Calculated properties

With HSE06, we obtain for YMgNO (P4/mmm) a formation energy of -2.21 eV atom⁻¹.
With PBEsol+D3(BJ), we obtain for Ca2H2BrI (P4mm) (remark: doubtful: it relaxed to a cell whose proportions differ from the given one's by over 8%) a Debye temperature ΘD from the average sound velocity of 315.3 K.
With LDA, we obtain for monoclinic aluminum niobate (remark: doubtful: it includes the strain energy of another functional's geometry) a formation energy of -3.25 eV atom⁻¹.
With HSE06, we obtain for GaPd2La2As (P-6m2) a calculated energy band gap of 0.00 eV.
With SevenNet-0 (machine-learned potential), we obtain for Hf2NSe (P63/mmc) (remark: without LO-TO splitting) a maximum zone-center phonon frequency (no LO-TO splitting) of 374 1/cm.
With r2SCANh, we obtain for PbLiN (P63mc) a calculated smallest direct gap of 1.913 eV.
With mTASK, we obtain for Cs2FrI2Br (Cm) a calculated smallest direct gap of 7.709 eV.
Calculations on Sr2SnS4 (Ama2) with PBEsol yield a formation energy of -1.45 eV atom⁻¹.
Calculations on F (I4/m) with r2SCAN+rVV10 yield a calculated smallest direct gap of 4.100 eV.
With PBEsol, we obtain for K2SCl4I2 (I4/m) an isotropic shear modulus μ (Hill approximation) of 4.84 GPa, an E_VRH of 12.85 GPa, a c11 of 20.24 GPa, a c12 of 6.30 GPa, a c13 of 10.75 GPa and a c33 of 15.46 GPa.
Calculations on Hf3Te2 (I4/mmm) (+3% uniaxial strain along [100]) with r2SCAN+rVV10 yield a mean atomic volume of 25.0 Å³/atom.
With ωB97X, we obtain for Kr (krypton) (Pm-3n) a calculated energy band gap of 12.78 eV. Measurements on Kr (solid, Fm-3m) find a band gap of 11.62 eV (4.2 K, exciton absorption series limit).
With SCAN, we obtain for Mn2CoSn (F-43m) (+1% biaxial strain in the (111) plane) (remark: doubtful: the run may have ended in a false, metastable or unconverged electronic or spin state) a DOS spin polarization near EF of 47.13 % and a maximum atom-resolved spin moment of 3.827 μ_B.
With r²SCAN, we obtain for ZrTiNi2Ge4 (P4mm) a DOS within ~0.2 eV of EF of 0.664 states/eV per atom.
Calculations on AlIrRuHf (F-43m) (+2% uniaxial strain along [111]) with vdW-DF2 yield an E(ε) − E(0) of 4.393 meV atom⁻¹ and a σ_uniaxial (tensile > 0) of 4.268 GPa.
Calculations on Pt2ZnGa2 (P-3m1) with HISS yield a DOS within ~0.2 eV of EF of 0.219 states/eV per atom.